DFT (r2SCAN) gives NiMn3Hf2 (space group R-3m, #166) a volumetric mass density of 10.39 g/cm3, an energy above the convex hull of competing phases of 13 meV per atom, an E_coh of 4.77 eV atom⁻¹ and a N(E_F) of 0.66 per eV per atom.
DFT (r2SCAN) predicts that CrMn3P4 (space group Pm) has a formation energy per atom of -0.55 eV atom⁻¹.